First-principles data

| crystal | space group | case | functional | result |
|---|---|---|---|---|
| LaRhGe3 | I4mm | (100) surface, 4.4 Å film | PBEsol | work function φ 4.26 eV |
| ordered SnS<sub>1.5</sub>Te<sub>0.5</sub> | R-3m | neutral missing tellurium atom (VTe), 24-site supercell, all Δμ = 0 relative to the elemental phases | PBEsol | ΔE<sub>f</sub> 0.67 eV |